In2SeS (P3m1), sheet, 3 layers
functional: PBE+D3(BJ)
cleavage energy E$_{cl}$: 0.30 J m⁻²

N$_{4}$PbSi$_{2}$ (Pm)
functional: DFT (PBEsol)
conduction-band effective mass: 0.33 m₀

FeSTe (P2$_{1}$/c), (010) slab, 11.8 Å thick layer
functional: DFT (PBE)
remark: doubtful
work function Φ: 4.81 eV

GeS$_{3}$SeSn (P1)
functional: PBE+D3(BJ)
remark: doubtful
directional harmonic mean hole mass ⟨1/m$_{h}$*⟩⁻¹: 0.543 m₀